At the r²SCAN level, Au1 La12 Ni6 [Im-3] shows a unscreened plasma energy of free electrons of 2.08 eV, a lowest plasmon of 10.58 eV, a plasmonic quality −ε1/ε2 at 633 nm of 0.49, a sunlight absorbed by an opaque piece of 36 %, a daylight through a 10 nm film of 27 % and a mean interband ε2 from 800 to 2500 nm of 54.

According to r²SCAN, Ba1 Ge6 [Cmcm] has a unscreened plasma energy of free electrons of 4.44 eV, a least unscreened plasma energy over polarisations of 1.73 eV, a lowest plasmon of 12.96 eV, a sunlight absorbed by an opaque piece of 46 %, a daylight through a 10 nm film of 17 % and a width of hyperbolic range of 0.55 eV.

At the r²SCAN level, Mg3 Pd4 Zn4 [I4/mmm] shows a unscreened plasma energy of free electrons of 6.63 eV, a least unscreened plasma energy over polarisations of 5.98 eV, a lowest plasmon of 12.86 eV, a plasmonic quality −ε1/ε2 at 633 nm of 2.0, a sunlight absorbed by an opaque piece of 24 % and a daylight through a 10 nm film of 45 %.

At the r²SCAN level, Ca5Ir2Bi [I4/mcm] shows a unscreened plasma energy of free electrons of 2.24 eV, a least unscreened plasma energy over polarisations of 1.87 eV, a lowest plasmon of 11.00 eV, a sunlight absorbed by an opaque piece of 56 %, a daylight through a 10 nm film of 41 % and a width of hyperbolic range of 0.00 eV.

At the r²SCAN level, C1 Hf1 S1 Zr1 [P-3m1] shows a unscreened plasma energy of free electrons of 3.27 eV, a least unscreened plasma energy over polarisations of 2.43 eV, a lowest plasmon of 21.00 eV, a plasmonic quality −ε1/ε2 at 633 nm of 0.13, a sunlight absorbed by an opaque piece of 46 % and a daylight through a 10 nm film of 40 %.

According to r²SCAN, Pd3 Sn1 Te1 [Pmc21] has a unscreened plasma energy of free electrons of 3.49 eV, a least unscreened plasma energy over polarisations of 2.96 eV, a lowest plasmon of 13.86 eV, a plasmonic quality −ε1/ε2 at 633 nm of 0.44, a sunlight absorbed by an opaque piece of 40 % and a daylight through a 10 nm film of 30 %.

At the r²SCAN level, PdPt6Cu [Fm-3m] shows a unscreened plasma energy of free electrons of 6.96 eV, a plasmonic quality −ε1/ε2 at 633 nm of 1.0, a sunlight absorbed by an opaque piece of 21 %, a daylight through a 10 nm film of 19 % and a mean interband ε2 from 800 to 2500 nm of 54.

According to r²SCAN, Fe1 W2 [I4/mcm] has a unscreened plasma energy of free electrons of 3.01 eV, a sunlight absorbed by an opaque piece of 40 %, a daylight through a 10 nm film of 14 %, a width of hyperbolic range of 0.00 eV and a mean interband ε2 from 800 to 2500 nm of 50.